At the GGA-PBE level, WS3 (space group P6/mmm) shows a DOS within ~0.4 eV of EF of 0.544 states/eV per atom, a shear modulus (VRH average) of 41.75 GPa, a Young's modulus E in the Hill approximation of 105.5 GPa, an elastic stiffness coefficient c11 of 155.4 GPa, an elastic stiffness coefficient c12 of 36.66 GPa and an elastic stiffness coefficient c13 of 21.22 GPa.